Computed values

α-CaF₂, Cd_Ca defect, 1 out of 16; PBEsol; substitution energy E_sub: 5.4 eV
Fe11Co2Pt2Ni (Pmm2), Ga substituting for Fe (site 5 of 7), 1 in 22; r2SCAN+rVV10 (remark: doubtful: it includes the strain energy of another functional's geometry); substitution energy E_sub: -0.5 eV